First-principles data

Pb_Pd in a-Pd78Cu6Si16, avg. over sites | r2SCAN (remark: not checked against measurements; a learned potential made the glass; only 2 sites gave a value; sites were chosen for an easy hop of the host's atom) | binding energy to a neighboring Pd vacancy (positive = attractive): 0.27 eV | jump barrier into an adjacent palladium vacancy: 0.44 eV